First-principles data

ωB97M-V/SMD//B3LYP-D4 run on second transition state in the aqueous oxidation of the Si-C bond of Si(OH)F2-CH2SiH3 (a cluster model of SiC or SiCO) by HO2⁻, 3 further explicit waters, etchant at 1 mol/L, multistep oxidation; at this point: C-O forms, Si-C breaks and O-O breaks (remark: probably too high, as this functional overestimates saddles with a long O-O bond) finished: Si-C Wiberg bond order (bond to the leaving group) = 0.40, partial charge on the central Si from IAO population analysis = 1.93 e, IAO charge on the leaving C = -0.96 e